Calculated properties

Calculations on LaZn2GaGe (P4/nmm) with optB86b-vdW yield a density of states within about 0.4 eV of the Fermi energy of 0.263 states/eV per atom.

Calculations on Ba4SnTe3S12 (Pm) with r²SCAN yield a hole effective mass mh* harmonically averaged over directions of 1.036 m₀ and a median photon energy hν for optical transitions of 4.355 eV.